{"formula": "Mg14CoVO16", "sg": "Pmmm", "xc": "r2SCAN+U shifted to the HSE06 gap", "calculated onset–gap separation (E_onset − E_gap) [eV]": 0.02, "photon energy hν at the 10 per micron onset of direct absorption [eV]": 2.48, "direct-transition absorption coefficient α(589 nm) [per μm]": 0.00, "theoretical maximum power conversion efficiency of a 0.5 μm thick solar cell from direct absorption [%]": 4.0}
{"formula": "Sn3SbF9", "sg": "Pbcm", "xc": "DFT (r2SCAN)", "zz component of the Sb electric-field-gradient tensor in its principal axis system [×10²¹ V/m²]": -34.6, "EFG asymmetry parameter η at the Sb site": 0.01, "magnitude of C_Q(Sb) [MHz]": 455, "Sb NQR frequency ν_NQR (highest line) [MHz]": 136}